DFT-PBEsol gives L10 NiFe (at 4 GPa) a min. optical phonon freq. at Γ (imag. as negative) of 219.1 cm-1.